| formula | space group | case | method | remark | result |
|---|---|---|---|---|---|
| monoclinic HfO2 | P21/c | N on O's site, on the O site with 3 Hf neighbours at a mean 2.08 Å, net spin 0 μB at charge +1 and 1 μB at charge 0 | HSE | one charge is never the lowest (negative U); a lower electronic state was found; one vibration describes it poorly; the host also self-traps holes; such barriers missed their lab check, and real ones can be far lower | classical capture barrier from the configuration-coordinate curves (hole capture at charge 0) 0.15 eV |
| wurtzite GaN | P6_3mc, #186 | H interstitial paired with a N vacancy (H_i–V_N), spin-polarized, total moment 0 μB at charge state +2 and 1 μB at charge state +1 | r²SCAN | one charge is never the lowest (negative U); one vibration describes it poorly; from an extrapolated curve; such barriers missed their lab check, and real ones can be far lower | classical capture barrier from the configuration-coordinate curves (electron capture at charge +2) 0.10 eV; Marcus capture barrier (electron capture at charge +2) 0.09 eV; Marcus capture barrier (hole capture at charge +1) 0.12 eV |
| quartz (SiO2) | P3_221, #154 | O vacancy paired with Sn on the Si site (V_O–Sn_Si), spin-polarized, total moment 1 μB at charge state +1 and 0 μB at charge state 0 | DD-r2SCAN | one charge is never the lowest (negative U); one vibration describes it poorly; such barriers missed their lab check, and real ones can be far lower | classical capture barrier from the configuration-coordinate curves (hole capture at charge 0) 0.46 eV; Marcus capture barrier (hole capture at charge 0) 0.10 eV |
| zinc-blende SiGe | F-43m, #216 | Y on the Si site (Y_Si), ordered alloy, total magnetic moment 1 μB for q = 0 and 0 μB for q = -1 | r²SCAN | from an extrapolated curve; such barriers missed their lab check, and real ones can be far lower | classical capture barrier from the configuration-coordinate curves (hole capture at charge -1) 0.01 eV |
| zinc-blende GaAs | F-43m | Ni on Ga's site, net spin 3 μB at charge 0 and 2 μB at charge -1 | DD-r2SCAN | from an extrapolated curve; such barriers missed their lab check, and real ones can be far lower | classical capture barrier from the configuration-coordinate curves (electron capture at charge 0) 1.46 eV; classical capture barrier from the configuration-coordinate curves (hole capture at charge -1) 0.03 eV |
| InGaZnO4 | P2/m | Se on O's site, with its cations ordered, on the O site with 1 Ga + 3 In neighbours at a mean 2.15 Å, net spin 0 μB at charge +4 and 1 μB at charge +3 | HSE | it has rearranged away from the named sites; one charge is never the lowest (negative U); an unsure charge correction; such barriers missed their lab check, and real ones can be far lower | classical capture barrier from the configuration-coordinate curves (hole capture at charge +3) 0.02 eV |
| beta-Si3N4 | P6_3/m, #176 | P on the Si site (P_Si), spin-polarized, total moment 1 μB at charge state -2 and 0 μB at charge state -3 | DD-r2SCAN | it has rearranged away from the named sites; one charge is never the lowest (negative U); such barriers missed their lab check, and real ones can be far lower | classical capture barrier from the configuration-coordinate curves (electron capture at charge -2) 0.02 eV; Marcus capture barrier (electron capture at charge -2) 0.01 eV |
| zinc-blende InP | - | In vacancy (V_In), total magnetic moment 1 μB for q = 0 and 2 μB for q = -1, metastable configuration at q = 0 | DD-r2SCAN | the same atoms are lower as another defect; may be a broken-symmetry spin state; the spin is unsure; from an extrapolated curve; such barriers missed their lab check, and real ones can be far lower | classical capture barrier from the configuration-coordinate curves (hole capture at charge -1) 0.01 eV; Marcus capture barrier (hole capture at charge -1) 0.01 eV |
| hexagonal La2O3 | - | Mn on the La site (Mn_La), spin-polarized, total moment 1 μB at charge state +3 and 2 μB at charge state +2 | HSE | the spin is unsure; may be a broken-symmetry spin state; the host also self-traps holes; from an extrapolated curve; such barriers missed their lab check, and real ones can be far lower | classical capture barrier from the configuration-coordinate curves (hole capture at charge +2) 0.07 eV; Marcus capture barrier (hole capture at charge +2) 0.08 eV |
| diamond cubic Si | Fd-3m, #227 | B interstitial (B_i), spin-polarized, total moment 0 μB at charge state +1 and 1 μB at charge state 0 | HSE | one charge is never the lowest (negative U); the carrier changes its orbital on the way; from an extrapolated curve; such barriers missed their lab check, and real ones can be far lower | classical capture barrier from the configuration-coordinate curves (electron capture at charge +1) 0.15 eV; Marcus capture barrier (electron capture at charge +1) 0.10 eV; Marcus capture barrier (hole capture at charge 0) 0.03 eV |
| monoclinic ZrO2 | - | W on the Zr site (W_Zr), spin-polarized, total moment 0 μB at charge state +2 and 1 μB at charge state +1 | HISS | such barriers missed their lab check, and real ones can be far lower | classical capture barrier from the configuration-coordinate curves (electron capture at charge +2) 0.84 eV; Marcus capture barrier (electron capture at charge +2) 0.87 eV |
| 4H-SiC | - | B interstitial (B_i), total magnetic moment 0 μB for q = +3 and 1 μB for q = +2, metastable configuration at q = +2 | HSE | one vibration describes it poorly; such barriers missed their lab check, and real ones can be far lower | classical capture barrier from the configuration-coordinate curves (hole capture at charge +2) 0.18 eV |